formula  symmetry  functional  result
YTiAsO6  P312, trigonal  r2SCAN+U+rVV10  atomic volume 11.5 Å³ per atom
BaBe2N2  I4/mcm  r²SCAN  atomic volume 13.4 Å³ per atom
barium molybdenum technetium oxide (Ba2MoTcO6)  Fm-3m, cubic  r²SCAN  shear modulus of elasticity 92 GPa; modulus of elasticity in tension 237 GPa
Ca2RhSi  P21/c  r²SCAN  volumetric mass density 3.80 g cm⁻³; energy above the convex hull of competing phases 52 meV/atom; cohesive energy 4.22 eV atom⁻¹; total density of states (TDOS) at E_F 0.47 per eV per atom
copper aluminum tin arsenide (CuAlSn2As4)  I-4, tetragonal  HSE06 with spin-orbit coupling  E_g,dir − E_g (HSE06+SOC) 0.00 eV; spin–orbit lowering of the HSE06 gap E_g 0.10 eV
intermetallic AgBi3  Pnma, orthorhombic  r2SCAN+rVV10  formation energy 0.16 eV atom⁻¹
ScGe3As5  P4/nmm  r2SCAN+rVV10  net spin moment 0.00 Bohr magnetons per atom
BeAlON  P63mc, hexagonal  r²SCAN  formation energy -2.16 eV atom⁻¹
barium tin arsenide (BaSn2As2)  P63/mmc, hexagonal  r2SCAN+rVV10  formation energy -0.65 eV atom⁻¹
CoFe4F15  P21/m  r2SCAN+U  atomic volume 13.9 Å³ per atom
tungsten manganese boride (W2MnB2)  Cmmm, orthorhombic  r²SCAN  formation energy -0.35 eV atom⁻¹
copper cadmium oxide (CuCd3O4)  C2/m, monoclinic  r2SCAN+U  atomic volume 12.4 Å³ per atom